With r2SCAN, we obtain for ScCo2Al [Pmma] an average Bader volume per Sc atom of 11.5 Å³, an average Bader volume per Co atom of 15.6 Å³ and an average Bader volume per Al atom of 17.1 Å³.

Calculations on Ni2InGa [P63/mmc] with r2SCAN yield an average Bader volume per Ni atom of 13.2 Å³, an average Bader volume per In atom of 16.9 Å³ and an average Bader volume per Ga atom of 13.7 Å³.

With r2SCAN, we obtain for Mg<sub>4</sub>Pd<sub>2</sub>Ga<sub>3</sub> [C2/m, no. 12] an average Bader volume per Mg atom of 6.7 Å³, an average Bader volume per Pd atom of 28.5 Å³ and an average Bader volume per Ga atom of 25.4 Å³.

With r²SCAN+rVV10, we obtain for Zr<sub>5</sub>P<sub>2</sub>S<sub>4</sub> [R-3m, no. 166] an average Bader volume per Zr atom of 13.5 Å³, an average Bader volume per P atom of 22.4 Å³ and an average Bader volume per S atom of 25.1 Å³.

Calculations on C<sub>15</sub>H<sub>18</sub>O<sub>4</sub>S [P-1, no. 2] with r²SCAN+rVV10 yield an average Bader volume per C atom of 9.3 Å³, an average Bader volume per H atom of 6.5 Å³, an average Bader volume per O atom of 16.2 Å³ and an average Bader volume per S atom of 16.2 Å³.

Calculations on CaIn<sub>2</sub>Bi<sub>5</sub> [I4/mmm, no. 139] with r²SCAN+rVV10 yield an average Bader volume per Ca atom of 15.1 Å³, an average Bader volume per In atom of 26.3 Å³ and an average Bader volume per Bi atom of 33.7 Å³.

With r2SCAN, we obtain for Ba<sub>2</sub>IrGa<sub>3</sub> [P6<sub>3</sub>/mmc, no. 194] an average Bader volume per Ba atom of 26.3 Å³, an average Bader volume per Ir atom of 27.0 Å³ and an average Bader volume per Ga atom of 22.1 Å³.

With r²SCAN+rVV10, we obtain for Sr3SnBi3 [Pnma] an average Bader volume per Sr atom of 22.5 Å³, an average Bader volume per Sn atom of 31.7 Å³ and an average Bader volume per Bi atom of 52.9 Å³.

Calculations on Fe<sub>8</sub>Co<sub>2</sub>Si [C2/m, no. 12] with r2SCAN yield an average Bader volume per Fe atom of 11.2 Å³, an average Bader volume per Co atom of 11.7 Å³ and an average Bader volume per Si atom of 13.3 Å³.

With r2SCAN, we obtain for YScMg2 [Fm-3m] an average Bader volume per Y atom of 23.1 Å³, an average Bader volume per Sc atom of 19.2 Å³ and an average Bader volume per Mg atom of 29.7 Å³.

Calculations on Cs<sub>2</sub>(N<sub>3</sub>)Cl [P4/mbm, no. 127] with r²SCAN+rVV10 yield an average Bader volume per Cs atom of 35.4 Å³, an average Bader volume per N atom of 14.5 Å³ and an average Bader volume per Cl atom of 36.9 Å³.

Calculations on GdNpSe<sub>4</sub> [Imm2, no. 44] with r²SCAN+rVV10 yield an average Bader volume per Gd atom of 16.9 Å³, an average Bader volume per Np atom of 20.0 Å³ and an average Bader volume per Se atom of 28.2 Å³.

Calculations on Sb<sub>3</sub>SeBr<sub>4</sub>Cl<sub>3</sub> [P3m1, no. 156] with r²SCAN+rVV10 yield an average Bader volume per Sb atom of 20.4 Å³, an average Bader volume per Se atom of 33.8 Å³, an average Bader volume per Br atom of 36.7 Å³ and an average Bader volume per Cl atom of 32.7 Å³.

With r²SCAN+rVV10, we obtain for SrCuVTe<sub>3</sub> [P2<sub>1</sub>/m, no. 11] an average Bader volume per Sr atom of 20.0 Å³, an average Bader volume per Cu atom of 14.6 Å³, an average Bader volume per V atom of 12.5 Å³ and an average Bader volume per Te atom of 37.7 Å³.

With r²SCAN+rVV10, we obtain for Rb2CuMgCl5 [Cmc21] an average Bader volume per Rb atom of 26.4 Å³, an average Bader volume per Cu atom of 16.4 Å³, an average Bader volume per Mg atom of 5.7 Å³ and an average Bader volume per Cl atom of 31.6 Å³.

Calculations on B<sub>6</sub>O [R-3m, no. 166] with r2SCAN yield an average Bader volume per B atom of 6.6 Å³ and an average Bader volume per O atom of 11.5 Å³.